DFT results

formula, symmetry, case, theory, result
YInSe2 (yttrium indium selenide), "R-3m, #166", "neutral hydrogen interstitial (H_{i}), 28-atom supercell, elemental reference states", SevenNet-0 (machine-learned potential), ΔEf 0.47 eV
Rb2AgAuH6 (rubidium silver gold hydride), "I4/mmm, #139", -, HSE06 hybrid DFT, calculated min. direct gap 3.200 eV
YPdZn, P-62m, "(10-10) surface, 12.5 Å film", HSE06 hybrid DFT, calculated VBM–CBM gap 0.00 eV
ZrIrP (zirconium iridium phosphide), "P-62m, #189", -, r2SCAN+SOC, calculated VBM–CBM gap 0.00 eV